First-principles data

crystal	system	method	remark	result
clean Ru(0001)	band of the umbrella of CH3 bonded to C (2 modes per cell) at the reacting site after the step AlMe2(OiPr) → AlMe(OiPr)* + Me*, 1.0 nm² cell	rev-vdW-DF2	not checked against measurements; the product may have lower forms	per-cell infrared absorption intensity for light polarized normal to the surface 7.4 km/mol
(101) surface of α-cristobalite SiO2 with 4.9 Q³ silanols/nm²	band of the Si-O stretch of O bonded to Hf and Si (mixed with the Hf-O stretch of O bonded to Hf and Si; one mode per cell) at the reacting site after the step O-HfCl3* + MeOH → O-HfCl2(OMe)* + HCl (earlier: HfCl4 binds at O-H and loses Cl as HCl), 1.6 nm² cell	r2SCAN+rVV10	not checked against measurements; the product may have lower forms	per-cell infrared absorption intensity for light polarized normal to the surface 150 km/mol
bare anatase TiO2(101)	band of the Mo-O stretch of O bonded to Mo (one mode per cell) at the reacting site before the step MoO2Cl* → MoO2* + Cl* (earlier: MoO2Cl2 dissociates at its bond to Cl), 1.2 nm² cell	PBEsol	not checked against measurements; rough, from few k-points	IIR per cell (in-plane, x + y) 61 km/mol
unpassivated Si(100) reconstructed into asymmetric dimers with p(2×2) periodicity	band of the rock of CH3 bonded to C (mixed with the C-C stretch of CH3 bonded to C; rock of CH3 bonded to N; the lower in wavenumber of 2 such; 3 modes per cell) at the reacting site after the step Hf(NEtMe)4 → Hf(NEtMe)3* + NEtMe*, 1.2 nm² cell	PBEsol	not checked against measurements; the product may have lower forms	per-cell infrared absorption intensity for light polarized normal to the surface 0.4 km/mol
(0001)-oriented β-Si3N4 with 6.0 NH2 and 6.0 NH surface species per nm²	band of the scissor of NH2 bonded to Si (3 modes per cell) at the reacting site after the step N-H* + SiMe3(NMe2) → N-SiMe2(NMe2)* + CH4, 1.5 nm² cell	PBEsol	not checked against measurements; the product may have lower forms; rough, from few k-points	IIR per cell (in-plane, x + y) 17 km/mol
clean Rh(111)	band of the rock of CH2 bonded to C and two Rh (one mode per cell) at the reacting site before the step Et* + H* → C2H6 (earlier: C2H6 dissociates at a bond to H), 1.0 nm² cell	PBEsol	not checked against measurements	per-cell infrared absorption intensity for light polarized normal to the surface 0.1 km/mol
4H-SiC(0001), with one OH on each top Si atom	band of the rock of CH3 bonded to Si (mixed with the antisymmetric Si-C stretch of CH3 bonded to Si; Si-C stretch of CH3 bonded to Si; the 3rd highest in wavenumber of 3 such; 2 modes per cell) at the reacting site after the step O-H* + SiMe3(NMe2) → O-SiMe3* + HNMe2, 1.0 nm² cell	r2SCAN+rVV10	not checked against measurements; an idealized termination; the product may have lower forms	per-cell infrared absorption intensity for light polarized normal to the surface 0.1 km/mol
AlN(10-10) fully covered with Al–NH2 and N–H groups (one adsorbate per top-layer Al or N)	band of the N-H stretch of weakly hydrogen-bonded NH bonded to Al and Hf (one mode per cell) at the reacting site before the step N-H* + N-Hf(NH2)3* → (N)2Hf(NH2)2* + NH3 (earlier: HfCl4 binds at N-H and loses Cl as HCl, then NH3 replaces the grafted group's Cl with NH2, releasing HCl (three times)), 0.9 nm² cell	r2SCAN+rVV10	not checked against measurements	per-cell infrared absorption intensity for light polarized normal to the surface 2.0 km/mol